Computed values

## monoclinic Nb8W2Mo (C2/m, #12)
DFT (r2SCAN) results
Drude plasma energy ħΩ_p: 6.09 eV
root-mean-square Fermi velocity: 5.13 ×10⁵ m/s
λ × ρ0: 7.51 ×10⁻¹⁶ Ω m²
lowest free-carrier plasma energy: 5.94 eV
ωp,max: 6.26 eV
resistivity–mean free path product along the best axis: 7.18 ×10⁻¹⁶ Ω m²

## triclinic Ba2CuMgMn2F14 (P-1, #2)
r2SCAN+U results
elastic shear modulus: 26.2 GPa
modulus of elasticity: 68.1 GPa
Poisson's ratio: 0.30
density ρ: 4.65 g/cm^3
B: 55.2 GPa
AU: 0.64